Computed values

At the LDA on PBEsol geometries level, tungsten atoms randomly occupying nickel lattice sites in NiSi (nickel monosilicide) [Pnma, #62] (c = 3.1/100 per lattice site, or 6% relative to Ni sites only) shows a Fermi-level DOS per atom of 0.30 states/(eV atom).